A neutral indium vacancy (site 1 of 2) in ordered In0.6Ga0.4N (Imm2, #44) (30-atom simulation cell, with respect to the elemental phases) was studied in SevenNet-l3i5 (machine-learned potential), where its energy of formation equals 5.98 eV.

A neutral hafnium vacancy in Hf1 O5 Y2 (C2/c, #15) (32-atom supercell) was studied in mTASK (remark: doubtful: the cell, or its vacuum, may be too small for this result), where its net spin magnetization integrated over the cell equals 2 μ_B and its largest on-site spin moment equals 0.729 μ_B.